DFT results

Pca2_1 HfO₂ (010) slab in vacuum (2 cation layers), polarization along c, fluorine substituted for oxygen 2:1 on both surfaces, 2 O replaced per surface per 26 Å² cell
functional: r²SCAN+rVV10
remark: not checked against measurements; it may have no barrier to the lower form; only metastable
projection of the mid-slab polar displacement onto its bulk direction, normalized by the bulk magnitude: 100 %
absolute in-plane polar displacement of the cations with respect to the anions at mid-film: 0.287 Å
out-of-plane cation–anion polar displacement magnitude δ_⊥ at the film center: 0.000 Å